Computed values

crystal; symmetry; system; theory; remark; result
Si(001) 2×1 surface with the first layer replaced by Ge, without co-adsorbates; -; "reaction SiH2Cl* → SiHCl* + H* (decomposition of an adsorbed fragment; the group's H moves to a surface Ge atom that is three or more bonds from its site, and its Si atom bonds to a surface Ge atom that is three or more bonds from its site) at the two atoms of one dimer (Ge-SiH2Cl and Ge-Cl), 2.36 nm² cell"; r²SCAN+rVV10; "this method missed its lab check on barriers; a lower path may exist; a state with two lone dangling bonds may have a lower, spin-polarized form; other bonds change too"; reverse barrier 0.95 eV
Br2 adsorbed on bare Ru(0001); -; coverage 0.99 per nm², reacted: split into 2 × Br (on Ru), 1 Br-Br bond opened; RPBE; the same calculation in r2SCAN+rVV10 missed its lab check; reactive adsorption energy from the gas (negative if exothermic) -4.09 eV
a shorted capacitor of polar (Pca21) Hf0.5Zr0.5O2 (111) between Rh(111) electrodes; -; 6 cation planes thick, ordered alloy, fcc Rh strained to fit the film, abrupt single-domain model, polarization counted from cubic fluorite, polarized from bottom to top, with one O vacancy in the outermost layer at the bottom interface, one per 45 Å², neutral cell, planes counted from the interface that the polarization points away from; r²SCAN+rVV10; not checked against measurements; "mean cation Bader charge in cation plane 1 2.52 e; mean cation Bader charge in cation plane 2 2.67 e; mean cation Bader charge in cation plane 3 2.67 e; mean cation Bader charge in cation plane 4 2.67 e; mean cation Bader charge in cation plane 5 2.67 e; mean cation Bader charge in cation plane 6 2.54 e"
Si–N bond cleavage by aqueous HF2⁻ in the silicon nitride cluster model Si(NH2)3-NHSi(NH2)3; -; 3 further explicit waters, etchant at 1 mol/L, associative path; ωB97M-V/SMD//B3LYP-D4; this method missed its lab check; "electronic energy of the reactant complex relative to the separated reactants -69.1 kJ/mol; electronic energy of the first transition state relative to the separated reactants (Si-F forms) -51.4 kJ/mol; electronic energy of the first intermediate relative to the separated reactants (adduct) -113.0 kJ/mol; electronic energy of the second transition state relative to the separated reactants (H transfer) -53.2 kJ/mol; electronic energy of the second intermediate relative to the separated reactants (adduct) -56.5 kJ/mol; electronic energy of the third transition state relative to the separated reactants (H transfer) -44.7 kJ/mol"
tungsten disilicide; I4/mmm; C11b structure, in hydrostatic tension; DFT (r2SCAN); past the first instability in r2SCAN; stiffness of the softest long-wavelength acoustic wave (at 10% mean linear strain) 68.4 GPa
Br⁺ + N + 2e⁻ channel in the electron ionization of gas-phase NBr; -; -; CCSD(T)//ωB97X-D3(BJ); not checked against measurements; thermochemical threshold energy at 0 K 13.69 eV
amorphous SiO2 with 4.1×10¹⁴ OH/cm²; -; "reaction O-H* + RuO4 → O-RuO3(OH)* at a full inhibitor layer of trimethoxy(propyl)silane (bound by Si(nPr)(OMe)3 + H* → SiC5H13O2* + CH4O; 2.8 per nm²), 1.45 nm² cell"; optB88-vdW//r²SCAN+rVV10; "not checked against measurements; one patch of a glass that a learned potential made; the slab has a lower form"; reaction energy (from the separated reactants to the adsorbed products) 1.28 eV
cleavage of the Ge–H bond in the Ge(SiH3)2F–H cluster model of SiGe by OH⁻ in aqueous solution; -; 3 further explicit waters, etchant at 1 mol/L, associative path; ωB97M-V/SMD//B3LYP-D4; "this method missed its lab check; ωB97M-V's barriers for Ge and SiGe are far above those from measured etch rates"; "Gibbs energy barrier at 25 °C (largest rise from the reactants or any minimum reached first) 103.7 kJ/mol; log10 of the Eyring rate per bond in s⁻¹ (25 °C, 1 mol/L of etchant) -5.4; log10 of the second-order Eyring rate constant per bond in L mol⁻¹ s⁻¹ (25 °C, dilute limit) -3.5"
low-density amorphous structure of InGaZnO4 at 5.53 grams per cubic centimetre; -; "In atom (bonded to 5 O; to 6 O without the defect; 2.56 Å from the defect) at an O vacancy (charge 0; the missing O was bonded to 3 In and 1 Ga; nearest metals In at 1.5 Å, Ga at 1.8 Å, In at 2.6 Å, In at 2.7 Å and Ga at 3.2 Å)"; LAK on r²SCAN geometries; "such values missed their lab check, which had only other elements; a learned potential made the glass; includes a lasting rearrangement of the glass"; quadrupole coupling C_Q of ¹¹⁵In 184 MHz
dissociative ionization of gaseous IrH(PF3) by electron impact to give IrH + PF3⁺ + 2 e⁻; -; -; CCSD(T)//ωB97X-D3(BJ); "not checked against measurements; includes a large, rough spin-orbit shift"; thermochemical threshold energy at 0 K 13.78 eV
gas-phase reaction SiH2(OH2) → SiH2 + H2O; -; -; PBE0-D3(BJ); not checked against measurements; "bond dissociation enthalpy at 298 K 68.3 kJ/mol; reaction entropy at 298 K and 1 bar 120 J/(mol K)"
3-atom Rh cluster on β-Si3N4(0001) with 6.0 Si-H and 6.0 NH per nm²; -; lowest form found, including any reaction with the surface; DFT-PBEsol; "the same calculation in r2SCAN+rVV10 missed its lab check; it reacts with the surface, and a lower structure may well be missing"; "binding energy per atom against isolated adatoms (positive if bound) 1.22 eV; energy per atom relative to the bulk metal 1.71 eV; binding energy per atom against free atoms (positive if bound) 4.97 eV"
gaseous TiCl2(OH)⁻; -; anion of: dichloro(hydroxo)titanium; ωB97M-V//ωB97X-D3(BJ); a structure keeps a stray imaginary mode; ground-state spin multiplicity 3
Σ3 (112)[1-10] symmetric tilt grain boundary of CsCl-structured NiAl with substitutional Ta on Ni sites; -; 1.24 solute atoms per nm²; DFT (r2SCAN); -; "shortest Ta-Al distance 2.54 Å; shortest Ta-Ni distance 2.73 Å; Bader charge of the Ta solute -1.04 e; expansion normal to the boundary, relative to the clean one 0.08 Å"
interstitial H near the interface of amorphous Al2O3 on amorphous InGa3Zn2O8; -; 2.6 Å into the amorphous Al2O3 from interface 1, bonded to 1 O at charge +1, bonded to 1 Al at charge -1, Fermi level at the VBM of amorphous InGa3Zn2O8, against H2 molecules; HISS; "one site in one model; not checked against measurements"; "formation energy (charge +1) -3.85 eV; formation energy (charge 0) 2.53 eV; formation energy (charge -1) 5.38 eV"
Si2H6 adsorbate on the clean (110) surface of molybdenum; -; coverage 0.89 per nm², reacted: split into 2 × SiH3 (on Mo), 1 Si-Si bond opened; vdW-DF2; "the same calculation in r2SCAN+rVV10 missed its lab check; other products may be lower"; reactive adsorption energy from the gas (negative if exothermic) -2.66 eV